Simulation summary

Within MVS, Hg4BeSTe4 (space group Cm) is found to have a computed Eg of 0.56 eV.
Within MACE-MPA-0 (machine-learned potential), substitutional Ga on the Ge site (Ga_Ge) (site 2 of 2) in ordered Sn0.25Ge0.5Si0.25Se2 (space group P2) (1 in 8) is found to have a substitution energy E_sub of -0.43 eV.
TiTaMo2 (space group Cmcm) was studied in TM (remark: doubtful: it includes the strain energy of another functional's geometry), where its ΔHf equals -0.10 eV per atom.
Substitutional As on the Se site (As_Se) (site 2 of 3) in Tl2GeSe3 (space group P-1) (1 in 18) was studied in SCAN+rVV10 (remark: doubtful: it includes the strain energy of another functional's geometry), where its substitution energy E_sub equals 1.89 eV.
Ca9Sn3O2 (space group P-3m1) was studied in hybrid DFT (HSE06), where its computed largest gap near EF equals 0.547 eV and its computed ε(lowest unoccupied) − ε(highest occupied) equals 0.547 eV.
A (10-10) slab of HfTiSi (space group P-62m) (6.0 Å film) was studied in DFT (r2SCAN), where its computed Eg equals 0.00 eV.
Within PBEsol+U, substitutional As on the P site (As_P) in MgCrP2O7 (space group C2) (25% As) is found to have a net μ_spin per cell of 8 μ_B and a highest spin magnetic moment among all atomic sites of 3.841 μ_B.
Within DFT (r2SCAN), a (100) slab of Mg4Sn3 (space group Immm) (6.5 Å film) is found to have a surface energy σ of 0.60 J m-2.
Within DFT (PBEsol), a (010) slab of BaO6Br2 (space group C2/c) (8.1 Å film) is found to have an electron affinity of 2.84 eV.
A (001) slab of SrCa2Ir (space group Cmcm) (18.4 Å film) was studied in DFT (r2SCAN), where its work function Φ equals 2.78 eV.
Within optB88-vdW, BaHfSe3 (space group Cmcm) is found to have an orientationally averaged effective hole mass (harmonic average) of 0.768 m_0.
Substitutional Pb on the Ag site (Pb_Ag) in YbAg2Si2 (space group I4/mmm) (1 in 10) was studied in HSE12s (remark: doubtful), where its density of electronic states g(E) within roughly 0.4 eV on either side of the Fermi level equals 0.221 states/eV per atom.
Within AM05, Zr substituting for Sc in YScAl4 (space group F-43m) (1 in 8) is found to have a density of electronic states g(E) within roughly 0.4 eV on either side of the Fermi level of 0.547 states/eV per atom.
Sc4Ru2NiGa (space group R-3m) was studied in hybrid DFT (HSE06), where its density of electronic states g(E) within roughly 0.4 eV on either side of the Fermi level equals 0.377 states/eV per atom.
Within DFT (r2SCAN), TaAlCoCu3 (space group R3m) is found to have a volumetric mass density of 9.951 g/cm^3, an avg. NN distance rNN of 2.489 Å, a lattice parameter a of 4.688 Å, a c-axis length of 12.03 Å, an average nearest-neighbor distance around Co (CN = 6) of 2.420 Å and an average nearest-neighbor distance around Cu (CN = 6) of 2.369 Å.
Within DFT (PBEsol), a neutral W vacancy defect (Vac_W) (site 2 of 2) in ordered Ta0.5Nb0.5WCo6 (space group P3m1) (48-atom cell) is found to have a density of electronic states g(E) within roughly 0.4 eV on either side of the Fermi level of 1.081 states/eV per atom, a spin polarization near the Fermi level of -11.27 %, a net μ_spin per cell of 11.34 μ_B and a highest spin magnetic moment among all atomic sites of 0.997 μ_B.
Hf4CoZn (space group P4/mmm) was studied in DFT (PBEsol), where its isotropic aggregate VS equals 2.114 km/s and its Debye temperature from elastic wave velocities equals 268.5 K.
A (001) slab of Hf2Sb (space group I4/mmm) (14.2 Å film) was studied in DFT (LDA) (remark: doubtful: it includes the strain energy of another functional's geometry), where its surface energy σ equals 2.57 J m-2.
Within optB88-vdW, a (110) slab of MgNbPt2 (space group P4/mmm) (4.0 Å film) is found to have a work function Φ of 4.54 eV.
Within MACE-MPA-0 (machine-learned potential), a neutral Nb-on-Si antisite defect (Nb_Si) in NbSi2 (space group P3112) (27-atom cell, Si-rich) is found to have an energy of formation of 3.43 eV.
A film with its surfaces parallel to the (100) planes of TlInSe (about 11 Å thick (on the ordered crystal's own axes), with K for the outermost Tl) was studied in DFT (PBEsol), where its electron affinity equals 2.02 eV.
Within HISS, a film with its surfaces parallel to the (11-20) planes of La2Al2Se (about 9 Å thick (on the ordered crystal's own axes)) is found to have a computed Eg of 0.00 eV.
A neutral O interstitial in Sr2Zn3Ga4Ge (space group P-4m2) (30-atom cell, from the pure elements) was studied in r²SCAN+D3(BJ), where its energy of formation equals -2.82 eV.
Ta3W2Mo (space group P3m1) was studied in DFT (PBEsol), where its c33 equals 375.3 GPa, its c44 equals 92.24 GPa, its Poisson's ratio νH in the Hill approximation equals 0.356, its vL (polycrystal) equals 4.648 km/s, its isotropic aggregate VS equals 2.197 km/s and its Debye temperature from elastic wave velocities equals 289.5 K.